First-principles data

formula, space group, system, theory, remark, result, measured
tetragonal Ag3CuS2, No. 88, (001) in-plane biaxial strain of +1.6%, r2SCAN+D4, -, median photon energy of the optical transitions 4.143 eV, -
cubic Ba2LaSbO6, No. 225, -, r2SCAN, -, E_form -2.9 eV per atom, -
body-centered tetragonal In, -, "uniaxial ε_[001] = +3%, ε_⊥ = 0", r2SCAN, -, optical reflectance for 589 nm light 88.60 %; real refractive index (589 nm) 1.133; k at 589 nm 5.933; real refractive index (193 nm) 0.130; k at 193 nm 1.801, "unstrained In (I4/mmm): refractive index 1.29 (at 600 nm, 298 K)"
orthorhombic Zr2Co2Li, No. 71, -, PBEsol, -, mean atomic volume 15 Å³ per atom, -
Ni6CuAu, P2/m, -, r2SCAN, "doubtful: the average over energy may be far from the value at the Fermi level itself, and can even change the other way", DOS within ~0.2 eV of E_F 0.895 states/eV per atom, -
cubic CoAg3, No. 221, -, r2SCAN, -, mean atomic volume 16 Å³ per atom, -
tetragonal K3Na2AuO2Te, No. 115, (001) in-plane biaxial strain of +1%, MACE-MPA-0 (machine-learned potential), -, mean atomic volume 28 Å³ per atom, -
tetragonal Ba2InBi5, No. 107, -3.6% uniaxial deformation along [110], PBEsol, -, a-axis length 7.013 Å; c 10.47 Å; mass per unit volume 9.261 g/cm3; nearest-neighbor distance averaged over all atoms 3.366 Å; minimum distance from Ba to its nearest neighbors 3.507 Å; maximum first-shell bond length around barium 3.667 Å, -